First-principles data

α-cristobalite SiO₂(101) with single silanols (one OH per surface Si) at 4.9 per nm², reaction O-Ti(C5H5)(NMe2)2* + O3 → O-Ti(NMe2)2(C5H5O3)* (oxidant's insertion; following O-H* + TiCp(NMe2)3 → O-Ti(C5H5)(NMe2)2* + HNMe2; the grafted Ti is bonded to one O of the surface), surface supercell of 1.63 nm² by transition-state theory on HSE06-D3(BJ)//r²SCAN+rVV10 (remark: not checked against measurements; a higher saddle may lie on the way; an electron probably moves on adsorption; one determinant describes ozone poorly; the surface has already gained unpaired spins) -> log10(k/s⁻¹) from the adsorbed state at 100 °C -2.5, log10(k/s⁻¹) from the adsorbed state at 200 °C 0.6, log10(k/s⁻¹) from the adsorbed state at 300 °C 2.6, log10(k/s⁻¹) from the adsorbed state at 400 °C 4.0
(111)-oriented germanium in which every top surface atom carries one H atom, etch step (*Ge)SiH2F + HF(g) + H2O(g) → *GeH + H2O(g) + SiH2F2(g) (HF breaking the last Si-Ge back bond, with H2O as the proton's relay), in-plane cell area of 1.25 nm² by transition-state theory on r²SCAN+rVV10 (remark: this method missed its lab check on barriers) -> log10(k/s⁻¹) for barrier crossing from the adsorbed state at 25 °C -1.1, log10(k/s⁻¹) for barrier crossing from the adsorbed state at 250 °C 3.6, log10(k/s⁻¹) for barrier crossing from the adsorbed state at 600 °C 6.0
β-Si₃N₄(0001) surface with 6.0 NH₂ groups and 6.0 NH groups per nm², etch step (*N)2(*NH)SiF + HF(g) → (*N)2SiF2···*NH2 (HF adding across the Si-N back bond (to *NH); biaxially strained by +2%), in-plane cell area of 1.56 nm² by transition-state theory on rev-vdW-DF2//r²SCAN+rVV10 (remark: r2SCAN+rVV10 missed its lab check on barriers; a higher saddle may lie on the way) -> log10(k/s⁻¹) for barrier crossing from the adsorbed state at 25 °C -10.1, log10(k/s⁻¹) for barrier crossing from the adsorbed state at 250 °C -0.4, log10(k/s⁻¹) for barrier crossing from the adsorbed state at 600 °C 4.7
GaN(0001), with OH on three in four of the top Ga atoms and H₂O on the rest, reaction O-H* + SiH3(NiPr2) → O-SiH3* + HNiPr2 (first ligand exchange), surface supercell of 1.05 nm² by transition-state theory on HSE06-D3(BJ)//r²SCAN+rVV10 (remark: r2SCAN+rVV10 missed its lab check on barriers; other bonds change too; the polar slab has an unscreened field; this method's largest rise lies between other states) -> log10 of the rate constant in s⁻¹ from an intermediate at 100 °C 9.5, log10 of the rate constant in s⁻¹ from an intermediate at 200 °C 10.1, log10 of the rate constant in s⁻¹ from an intermediate at 300 °C 10.5, log10 of the rate constant in s⁻¹ from an intermediate at 400 °C 10.8
uncovered Al(111) surface, reaction Me* → CH2* + H* (ligand's decomposition on a metal; following CH4 → Me* + H), surface supercell of 1.10 nm² by transition-state theory on r²SCAN+rVV10 -> log10 of the rate constant in s⁻¹ at 100 °C -10.6, log10 of the rate constant in s⁻¹ at 200 °C -5.8, log10 of the rate constant in s⁻¹ at 300 °C -2.7, log10 of the rate constant in s⁻¹ at 400 °C -0.4
hydroxylated α-Al2O3(0001), with 15.3 bridging OH per nm², reaction O-H* + SiBr4 → O-SiBr3* + HBr (first ligand exchange), 1.37 nm² cell by transition-state theory on HSE06-D3(BJ)//r²SCAN+rVV10 (remark: r2SCAN+rVV10 missed its lab check on barriers) -> log10(k/s⁻¹) from the adsorbed state at 300 °C 4.5, log10(k/s⁻¹) from the adsorbed state at 400 °C 5.7
bare β-Ga₂O₃(010) surface, reaction NH3 → NH2* + H* (dissociative adsorption), surface supercell of 1.37 nm² by transition-state theory on r²SCAN+rVV10 (remark: this method missed its lab check on barriers) -> log10(k/s⁻¹) from the adsorbed state at 100 °C 3.3, log10(k/s⁻¹) from the adsorbed state at 200 °C 5.2, log10(k/s⁻¹) from the adsorbed state at 300 °C 6.5, log10(k/s⁻¹) from the adsorbed state at 400 °C 7.4
AlN(10-10) with NH₂ on every surface Al and H on every surface N, one per atom, reaction N-H* + N-Ta(NH2)4* → (N)2Ta(NH2)3* + NH3 (condensation; following N-H* + TaCl5 → N-TaCl4* + HCl and then N-TaCl4* + NH3 → N-TaCl3(NH2)* + HCl and then N-TaCl3(NH2)* + NH3 → N-TaCl2(NH2)2* + HCl and then N-TaCl2(NH2)2* + NH3 → N-TaCl(NH2)3* + HCl and then N-TaCl(NH2)3* + NH3 → N-Ta(NH2)4* + HCl; the grafted Ta is bonded to one N of the surface), surface supercell of 0.93 nm² by transition-state theory on rev-vdW-DF2//r²SCAN+rVV10 (remark: not checked against measurements; a surface group had already gained or lost an atom, unlike in the equation; the products lie above the transition state; the starting fragment isn't quite the equation's) -> log10 of the rate constant in s⁻¹ from an intermediate at 100 °C 7.0, log10 of the rate constant in s⁻¹ from an intermediate at 200 °C 8.3, log10 of the rate constant in s⁻¹ from an intermediate at 300 °C 9.1, log10 of the rate constant in s⁻¹ from an intermediate at 400 °C 9.6
hydroxylated m-HfO₂(-111) with 2.3 terminal and 2.3 bridging OH groups per nm², reaction O-Ta(NtBu)(NEt2)2* + H2O → O-Ta(NtBu)(NEt2)(OH)* + HNEt2 (co-reactant's ligand exchange; following O-H* + Ta(NtBu)(NEt2)3 → O-Ta(NtBu)(NEt2)2* + HNEt2; the grafted Ta is bonded to two O of the surface), surface supercell of 1.31 nm² by transition-state theory on RPBE//r²SCAN+rVV10 (remark: r2SCAN+rVV10 missed its lab check on barriers; a higher saddle may lie on the way; the barrier may be largely the molecule's release from another site) -> log10(k/s⁻¹) from the adsorbed state at 400 °C 7.9
Si(100)-(2×1), with one H on each dimer atom, reaction Si-H* + AlCl3 → Si-Cl* + AlHCl2 (ligand's swap with surface hydrogen), 1.18 nm² cell by transition-state theory on HSE06-D3(BJ)//r²SCAN+rVV10 with a CCSD(T) cluster correction (remark: not checked against measurements; the products lie above the transition state) -> log10(k/s⁻¹) from the adsorbed state at 300 °C 4.0, log10(k/s⁻¹) from the adsorbed state at 400 °C 5.2
uncovered Ta(110) surface, reaction NH2* → NH* + H* (ligand's decomposition on a metal; following NH3 → NH2* + H), surface supercell of 1.23 nm² by transition-state theory on RPBE//r²SCAN+rVV10 (remark: not checked against measurements) -> log10 of the rate constant in s⁻¹ at 100 °C 10.7, log10 of the rate constant in s⁻¹ at 200 °C 11.0, log10 of the rate constant in s⁻¹ at 300 °C 11.2, log10 of the rate constant in s⁻¹ at 400 °C 11.3
bare monoclinic WO3(001), etch step *W + *OH + HF(g) → *W-F + H2O(g) (HF turning OH into H2O; once the site has reacted with 1 HF), 1.08 nm² cell by transition-state theory on ωB97M-V//r²SCAN+rVV10 (remark: not checked against measurements; the barrier may be largely the molecule's release from another site; the products lie above the transition state) -> log10(k/s⁻¹) from the adsorbed state at 25 °C 11.6, log10(k/s⁻¹) from the adsorbed state at 250 °C 11.8, log10(k/s⁻¹) from the adsorbed state at 600 °C 11.9